First-principles data

[r²SCAN+rVV10] H/Si(110) at a coverage of one H on every top-layer Si atom, etch step (*Si)(*SiH)2SiH + H(g) → Si-H-Si, with the radical bridging the two atoms whose bond has parted (H• breaking the Si-Si chain bond), 1.25 nm² supercell: d(Si–H) of the new bond in the product = 1.67 Å